First-principles data

amorphous Al2O3 with 7.2 OH per nm², MoO2Cl2 adsorbed on a full inhibitor layer of butyl(dimethylamino)dimethylsilane (bound by SiMe2(nBu)(NMe2) + H* → SiC6H15* + C2H7N; 2.7 per nm²), 1.11 nm² cell | r²SCAN+rVV10 (remark: one patch of a glass that a learned potential made; the slab has a lower form) | minimum Mo(molecule)–H(inhibitor) distance: 3.23 angstrom | Mo height of the precursor above the pristine layer's top heavy atom: -0.2 angstrom | net Bader charge of the adsorbed molecule: -0.02 e
clean (100)-oriented TiN surface, Mo(C6H6)2 adsorbed on a full inhibitor layer of acetic acid (bound by AcOH → C2H3O2* + ½ H2; 5.6 per nm²), supercell area of 1.78 nm² | r²SCAN+rVV10 | minimum Mo(molecule)–H(inhibitor) distance: 3.24 angstrom | Mo height of the precursor above the pristine layer's top heavy atom: 2.9 angstrom | net Bader charge of the adsorbed molecule: 0.06 e
clean Ru(0001) surface, MoO2Cl2 adsorbed on a full inhibitor layer of bis(dimethylamino)dimethylsilane (bound by SiMe2(NMe2)2 → SiC6H17N2* + ½ H2; 1.9 per nm²), supercell area of 1.57 nm² | r²SCAN+rVV10 (remark: it binds more strongly between the inhibitors; the adsorbed precursor is ionized, so this holds only at about one per cell) | minimum Mo(molecule)–H(inhibitor) distance: 2.98 angstrom | Mo height of the precursor above the pristine layer's top heavy atom: -0.1 angstrom | net Bader charge of the adsorbed molecule: -0.75 e
bare Mo(110), MoO2Cl2 adsorbed on a full inhibitor layer of butylphosphonic acid (bound by BuPO3H2 → PC4H10O3* + ½ H2; 5.9 per nm²), less one molecule per cell,, 1.54 nm² cell | r²SCAN+rVV10 (remark: the adsorbed precursor has a lower state, perhaps behind a barrier; the adsorbed precursor is ionized, so this holds only at about one per cell; the reference layer relaxed to a lower form) | minimum Mo(molecule)–H(inhibitor) distance: 3.08 angstrom | Mo height of the precursor above the pristine layer's top heavy atom: 0.9 angstrom | net Bader charge of the adsorbed molecule: -0.60 e
clean W(110) surface, bis(cyclopentadienyl)dihydridomolybdenum adsorbed on a full inhibitor layer of (dimethylamino)trimethylsilane (bound by SiMe3(NMe2) → SiC5H14N* + ½ H2; 2.0 per nm²), supercell area of 1.48 nm² | r²SCAN+rVV10 | minimum Mo(molecule)–H(inhibitor) distance: 3.20 angstrom | Mo height of the precursor above the pristine layer's top heavy atom: 2.2 angstrom | net Bader charge of the adsorbed molecule: 0.00 e
m-ZrO₂(1̄11) hydroxylated with 4.5 bridging OH nm⁻², MoCl5 adsorbed on a full inhibitor layer of butylphosphonic acid (bound by BuPO3H2 + OH* → PC4H10O3* + H2O; 4.5 per nm²), less one molecule per cell,, supercell area of 1.33 nm² | r²SCAN+rVV10 (remark: the reference layer relaxed to a lower form) | minimum Mo(molecule)–H(inhibitor) distance: 2.92 angstrom | Mo height of the precursor above the pristine layer's top heavy atom: -0.2 angstrom | net Bader charge of the adsorbed molecule: -0.01 e
a-HfO₂ slab with 6.7 surface OH per nm², MoO2Cl2 adsorbed on a full inhibitor layer of ethanol (bound by EtOH + OH* → C2H5O* + H2O; 5.9 per nm²), supercell area of 1.19 nm² | r²SCAN+rVV10 (remark: one patch of a glass that a learned potential made) | minimum Mo(molecule)–H(inhibitor) distance: 2.87 angstrom | Mo height of the precursor above the pristine layer's top heavy atom: -0.6 angstrom | net Bader charge of the adsorbed molecule: -0.02 e
bare Cu(111), MoO2Cl2 adsorbed on a full inhibitor layer of butanethiol (bound by BuSH → C4H9S* + ½ H2; 6.1 per nm²), 1.48 nm² cell | r²SCAN+rVV10 | minimum Mo(molecule)–H(inhibitor) distance: 3.26 angstrom | Mo height of the precursor above the pristine layer's top heavy atom: 3.3 angstrom | net Bader charge of the adsorbed molecule: -0.32 e